When a (110)-oriented surface of Cs₂SeCl₆ (cesium hexachloroselenate) (#225) (film 3.6 angstroms in thickness) is calculated with MS0, the E_vac − E_CBM is 3.3 eV. We ran optB88-vdW on a neutral missing Ti atom (14-fold site) in Ti₃InO (#63) (relative to the pure elements, supercell of 30 atoms) (remark: doubtful: it includes the strain energy of another functional's geometry) and found that its ΔE_f is 1.7 eV. When the (010) surface of Y2ScGaN4 (C2/m) (6.5 Å film) is calculated with HISS+SOC, the E_vac − E_VBM is 4.0 eV. When Ta substituting for Zr in Hf₂Zr₂Al₃ (#191) (1 in every 12 substituted) is calculated with DFT-PBEsol, the density of states within about 0.4 eV of the Fermi energy is 0.583 states/eV per atom. When a neutral missing W atom (10-fold site) in NbW₂S₃Te₃ (#8) (relative to the pure elements, supercell of 27 atoms) is calculated with DFT-HSE06 (remark: doubtful: it includes the strain energy of another functional's geometry), the ΔE_f is 3.8 eV. When a (001)-oriented UMn₄P₂ surface (#136) (film 8.9 angstroms in thickness) is calculated with DFT-HSE06 (remark: doubtful), the density of states within about 0.2 eV of the Fermi energy is 0.490 states/eV per atom. When a (101)-oriented Sc₈InS₄ surface (#87) (film 10.3 angstroms in thickness) is calculated with MVS, the density of states within about 0.2 eV of the Fermi energy is 0.764 states/eV per atom. We ran DFT-PBEsol on C substituting for N (site 5 of 6) in ScIn₄GaN₆ (#8) (1 in every 18 substituted) and found that its net spin magnetization integrated over the cell is 1 μ_B and its maximum local spin moment is 0.482 μ_B.